DFT results

| crystal | space group | functional | result |
|---|---|---|---|
| CuCo₂Al₃ | P4/mmm | HSE06 | frequency of the lowest Γ-point optical mode (negative values denote imaginary frequencies) 129.5 1/cm |
| V₂WTa₂ | R3̄m | r2SCAN | ΔE_f 0.02 eV per atom |